DFT results

Compound	Symmetry	Case	Functional	Remark	Result	experiment
VPtSi (vanadium platinum silicide)	F-43m	(110) surface, 8.1 Å thick film	DFT (LDA)	-	work function 4.5 eV	-
GeSb2Se4	-	two-dimensional structure	HSE06@PBE	doubtful: the step to a band edge, which was taken from another method's bands, may not hold here	calculated widest gap near the Fermi level 0.437 eV; calculated gap between filled and empty levels 0.437 eV	-
ScZnAlO4 (scandium zinc aluminum oxide)	R3m	(11-20) surface, 6.4 Å thick film	DFT (LDA)	-	mean distance to the nearest neighbour 1.867 Å; distance between the film's outermost nuclei 5.104 Å; shortest distance between two atoms 1.759 Å	-
BeSSe2Zn2	P3m1	-	PBEsol+D3(BJ)	doubtful: it includes the strain energy of another functional's geometry	formation energy -0.7 eV/atom	-
NbS2Se2W	P3m1	neutral V_Se (next to 3 W), 24-atom supercell	PBE+D3(BJ)	-	density of states within about 0.4 eV of the Fermi level 0.442 states/eV per atom	-
Ti3Mo3Al2C4	P3m1	-	DFT (LDA)	doubtful: it includes the strain energy of another functional's geometry	formation energy -0.6 eV/atom	-
ordered SrSe0.5S0.5	P4/nmm	Sb_Se (site 2 of 2), with 12.5% antimony	DFT (PBE)	doubtful: the moment doesn't fit the electron count, so bands are partly filled on this k-mesh	net spin moment of the cell 0.553 μB; largest spin moment on one atom 0.151 μB	-
rocksalt SbY	-	(001) surface, 18.4 Å thick film	DFT (PBE)	-	work function 4.2 eV	-
CoF3 (cobalt fluoride)	R-3c	-	PBE+U	not the ground state	density of states within about 0.2 eV of the Fermi level 0.688 states/eV per atom; spin polarisation near the Fermi level -91.38 %; largest spin moment on one atom 3.202 μB	ordered moment = 4.4 μB (for Co, 4.2 K)
ordered Hf0.75Zr0.25Se1.75Te0.25	-	two-dimensional structure	DFT (PBEsol)	-	formation energy -1.2 eV/atom	-
ordered Mg0.75Zn0.25O	Pm-3m	-	DFT (PBE)	-	lattice constant a 4.275 Å	-
CN2Zr3	P-3m1	(10-10) surface, 11.3 Å thick film	optB88-vdW	-	work function 3.8 eV	-